Simulation summary

alpha-germanium, pair made of arsenic on a lattice site and a hydrogen interstitial defect (As_Ge–H_i), trigonal C_3v center with net charge 0, cell parameters taken from experiment / DFT-HSE06 (remark: the cell may be too small) / H-Ge bond distance at the defect in the 64-site cell with one k-point 1.604 Å